When substitutional iodine (I_Ge) in diamond-cubic Ge is calculated with DD-RSH-CAM (remark: an unsure finite-size correction; this method missed its lab check on levels), the zero phonon line (hole capture at charge 0) is 0.50 eV.
We ran r2SCAN with HSE06 band edges on substitutional ruthenium on the hafnium site (Ru_Hf) in HfO2 (space group Pca21, orthorhombic) and found that its zero phonon line (electron capture at charge 0) is 3.28 eV, its relaxation energy (electron capture at charge 0) is 0.90 eV, its mean phonon energy (electron capture at charge 0) is 66 meV, its lower bound on the Huang Rhys factor (electron capture at charge 0) is 13.5, its classical barrier to nonradiative capture (electron capture at charge 0) is 1.59 eV and its emission width at 300 K (electron capture at charge 0) is 0.62 eV.